At the rev-vdW-DF2 level, the band of the torsion of OH bonded to Si (one mode per cell) at the reacting site after the step O-SiMe3* + SiH(NMe2)3 → O-SiH(NMe2)2* + SiMe3(NMe2) (earlier: SiMe3(NMe2) binds at O-H and loses NMe2 as HNMe2) on OH-terminated α-cristobalite SiO2(101) with 4.9 single Si-OH groups per nm² (1.6 nm² supercell) (remark: such values missed their lab check in r2SCAN+rVV10; the product may have lower forms) shows a band position (harmonic approximation) of 1005 1/cm.